Simulation summary

We ran transition-state theory on ωB97M-V//r2SCAN+rVV10 on dichlorobis(cyclopentadienyl)hafnium adsorbed on amorphous SiO2 with 4.1 OH per 100 Å² of surface (1.45 nm² cell) (remark: not checked against measurements; one patch of a glass that a learned potential made; the reference surface relaxed to a lower form; the slab has a lower form) and found that its Arrhenius E_des for intact molecular desorption at 250 °C is 1.29 eV, its lg(k_des/s⁻¹), molecular desorption, T = 150 °C is 3.0, its lg(k_des/s⁻¹), molecular desorption, T = 250 °C is 6.0, its lg(k_des/s⁻¹), molecular desorption, T = 350 °C is 7.9 and its lg(k_des/s⁻¹), molecular desorption, T = 450 °C is 9.4.